Simulation summary

With vdW-DF-C09, we obtain for tetragonal Cl2FRb in P4/mmm (+1% uniaxial strain along [100]) a strain energy of 0.226 meV/atom and a tension-positive uniaxial stress of 0.290 GPa.

With vdW-DF2, we obtain for trigonal magnesium orthosilicate (Mg2SiO4) in P-3m1 (+3.6% uniaxial strain along [11-20]) a strain energy of 4.607 meV/atom and a tension-positive uniaxial stress of 3.740 GPa.

With DFT-PBEsol, we obtain for trigonal AgSSeY in P3m1 (-1% biaxial strain in the (0001) plane) a strain energy of 1.583 meV/atom and an average in-plane stress (tensile positive) of -1.077 GPa.

Calculations on rhombohedral cadmium oxide (CdO) in R3m (+2% uniaxial strain along [0001]) with DFT (LDA) yield a strain energy of 1.087 meV/atom and a tension-positive uniaxial stress of 1.153 GPa.

With DFT-PBEsol, we obtain for M-YTaO4 in C2/c (+3% uniaxial strain along [100], other dimensions held) a strain energy of 9.026 meV/atom and a tension-positive uniaxial stress of 7.529 GPa.

Calculations on trigonal ordered Ga2.5Al0.5NP2 in P3m1 (+1.6% biaxial strain in the (11-20) plane, other dimensions held) with DFT (r2SCAN) yield a strain energy of 6.607 meV/atom and an average in-plane stress (tensile positive) of 3.724 GPa.

With SevenNet-l3i5 (machine-learned potential), we obtain for scheelite-type hafnium germanate (+1.2% biaxial strain in the (001) plane) a strain energy of 4.040 meV/atom and an average in-plane stress (tensile positive) of 5.047 GPa.

With vdW-DF2, we obtain for silicon-III (-0.8% biaxial strain in the (001) plane) a strain energy of 1.570 meV/atom and an average in-plane stress (tensile positive) of -1.490 GPa.

With DFT-PBEsol, we obtain for chalcopyrite AgSe2Tl (-2.25% biaxial strain in the (100) plane) a strain energy of 3.244 meV/atom and an average in-plane stress (tensile positive) of -0.817 GPa.

With PET-OMAD-S (machine-learned potential), we obtain for MgTe in F-43m (+2% uniaxial strain along [110]) a strain energy of 1.121 meV/atom and a tension-positive uniaxial stress of 0.554 GPa.

With r2SCAN+rVV10, we obtain for Lu2BiAsO8 in C2 (+2.4% biaxial strain in the (001) plane, other dimensions held) a strain energy of 14.33 meV/atom and an average in-plane stress (tensile positive) of 7.516 GPa.

With r2SCAN-L, we obtain for rhombohedral AsCdInS in R3m (-1.5% uniaxial strain along [0001]) a strain energy of 2.082 meV/atom and a tension-positive uniaxial stress of -1.166 GPa.